Calculated properties

Mg2Nb2Ti [I4/mmm] (on the lattice of Mg2Hf2Ti) was studied in hybrid DFT (HSE06), where its average DOS within approximately ±0.2 eV of the Fermi level equals 0.913 states/eV per atom.

K2Na2PbO4 [C2/m] was studied in r²SCAN50, where its calculated bandgap equals 4.93 eV.

Sc3InAl2N6 [P-3m1] was studied in DFT (r2SCAN), where its directional harmonic mean hole mass ⟨1/m<sub>h</sub>*⟩⁻¹ equals 0.650 m0, its arithmetic mean of the Voigt and Reuss shear moduli equals 137.1 GPa, its Hill-averaged Young's modulus equals 341.5 GPa, its second-order elastic constant C<sub>11</sub> equals 434.9 GPa and its second-order elastic constant C<sub>12</sub> equals 139.0 GPa.

Within hybrid DFT (HSE06), monoclinic Sn<sub>2</sub>HfTe<sub>6</sub> [C2/m] (at the lattice parameters of Sn<sub>2</sub>TiTe<sub>6</sub>) is found to have an average DOS within approximately ±0.2 eV of the Fermi level of 0.561 states/eV per atom.

trigonal K<sub>2</sub>Ta<sub>2</sub>SeS<sub>3</sub> [P3m1] was studied in r²SCAN+rVV10+SOC (remark: doubtful), where its directional harmonic mean hole mass ⟨1/m<sub>h</sub>*⟩⁻¹ equals 0.474 m0.

cubic ZrMnCoGe [F-43m] was studied in HISS, where its calculated bandgap equals 1.51 eV.

Ca3BPO3 [P63/mmc] was studied in MACE-MPA-0+D3(BJ) (machine-learned potential), where its arithmetic mean of the Voigt and Reuss shear moduli equals 43.16 GPa, its Hill-averaged Young's modulus equals 105.9 GPa, its second-order elastic constant C<sub>11</sub> equals 152.6 GPa, its second-order elastic constant C<sub>12</sub> equals 40.26 GPa, its second-order elastic constant C<sub>13</sub> equals 21.97 GPa and its second-order elastic constant C<sub>33</sub> equals 115.7 GPa.

Within hybrid DFT (HSE06), monoclinic MgSnSSe [C2/m] is found to have a cell volume per atom of 22.8 Å³ per atom.